DFT (r2SCAN) run on Sc4Se3S (Cmmm) finished: formation energy = -1.9 eV atom⁻¹
DFT (r2SCAN) run on Sr3Ga2O6 (strontium gallium oxide) (No. 36) finished: net magnetic moment μ = 0.0 μB/atom
DFT (PBEsol) run on LuHgIn intermetallic (No. 186), (10-12) facet finished: surface energy = 1.1 J m⁻²
r2SCAN+rVV10 run on CuBSeS (No. 9) finished: theoretical electronic band gap = 1.6 eV
r2SCAN with independent particles and HSE06's gap, at long wavelengths run on LuZn3P3 (lutetium zinc phosphide) (No. 194), gap: HSE06, wavelength: 589, thickness: 500 finished: long-wavelength refractive index (IPA) = 3.28, static birefringence Δn (IPA) = 0.017
Boltzmann equation in r2SCAN run on AgCdAlTe3 (Cm) finished: proportion of the phonon thermal conductivity due to interband tunnelling at 300 K in r2SCAN = 3.15 %, ratio of largest to smallest principal lattice thermal conductivity at 300 K from the phonon Boltzmann equation at the r²SCAN level = 1.29, smallest eigenvalue of the κL tensor at 300 K (r2SCAN-BTE) = 1.78 W/mK, mean relative phonon linewidth at 300 K (r2SCAN) = 3.0 %, average κL at 300 K (BTE, r2SCAN) = 2.00 W/mK
PBEsol, with HSE06's band energies run on cadmium germanium phosphide chalcopyrite, carriers: electrons finished: acoustic-phonon resistivity share ρac/ρ for electrons (nearest 5%) = 5 %, n-type density-of-states effective mass from HSE06 bands = 0.11 m_0
DFT (r2SCAN) run on La3Cu2 intermetallic (No. 12), (20-1) facet finished: electron work function = 2.6 eV
r2SCAN+rVV10 run on CdAg2SiSeS3 (No. 8) finished: shear modulus = 15 GPa, Young's modulus = 42 GPa
hybrid DFT (HSE06) run on gadolinium titanium tantalate (GdTiTaO6) (No. 149) finished: theoretical electronic band gap = 5.1 eV
DFT (r2SCAN) run on orthorhombic dicalcium silicide, (001) facet finished: ionization energy = 2.7 eV
r2SCAN+rVV10 run on Y6SbP4 (No. 63) finished: formation energy = -1.7 eV atom⁻¹
DFT (r2SCAN) run on Fe4Co8GaSi3 (iron cobalt gallium silicide) (No. 166) finished: shear modulus = 119 GPa, Young's modulus = 305 GPa
DFT (r2SCAN) run on IrO2 (P42/mnm) finished: ρ = 11.70 g cm⁻³, ΔE vs. competing phases = -246 meV/atom, cohesive energy = 5.22 eV atom⁻¹, electronic density of states at the Fermi level N(EF) = 0.47 per eV per atom [observed: density = 11.66 g/cm³ (tetragonal), cohesive energy = 4.6736 eV per atom (tetragonal, 0 K)]
r2SCAN+rVV10 run on CrSeBr (Pmmn) finished: volume per atom = 24 Å^3/atom
G0W0 from r2SCAN run on Al5As3S3 (No. 25) finished: p-type Fermi surface complexity factor Nv*K* from G0W0 = 4.4, G₀W₀ quasiparticle hole mass in the direction of smallest mass = 0.16 m_0, assured hole Fermi-surface complexity factor Nv*K* at the G₀W₀ level = 4.4, assured hole density-of-states effective mass (G0W0) = 1.05 m_0
hybrid DFT (HSE06) run on Cd2MgSe2S (No. 36) finished: net magnetic moment μ = 0.0 μB/atom
r2SCAN+rVV10 run on TaSb3O8 (No. 7) finished: ρ = 7.10 g cm⁻³, ΔE vs. competing phases = 0 meV/atom, cohesive energy = 5.27 eV atom⁻¹
DFT (r2SCAN) run on LiSrIn4 intermetallic (No. 71) finished: volume per atom = 27 Å^3/atom
DFT (r2SCAN) run on Ca3Zn4Ge4 (calcium zinc germanide) (No. 71) finished: avg. imaginary dielectric constant from band-to-band transitions (800–2500 nm) = 15.5, mean absorption cross section per unit volume of a small sphere in water at wavelengths from 700 to 1350 nm = 3.3 μm² per μm³, mean absorption cross section per unit volume of a small sphere in water at wavelengths from 400 to 700 nm = 8.5 μm² per μm³
DFT (r2SCAN) run on Y2In2S (R-3m) finished: Ep,mid/Ep,max of the three principal plasma energies = 1, α_sol (flat surface) = 40 %, visible light transmittance of a film 10 nm thick = 36 %, Q_LSP (−ε′/ε″) at 633 nm = 0.42, reflectance at 633 nm = 59 %, reflectance contrast between polarisations at 633 nm = 8 points
r2SCAN+rVV10 run on La3In4Ge (lanthanum indium germanide) (No. 140), (100) facet finished: surface energy = 1.1 J m⁻²
DFT (r2SCAN) run on Mg2Si5N8 (No. 9) finished: largest principal value of the r2SCAN BTE lattice thermal conductivity tensor at 300 K = 11.72 W/mK
hybrid DFT (HSE06) run on Al2WO6 (aluminum tungsten oxide) (No. 136) finished: volume per atom = 10 Å^3/atom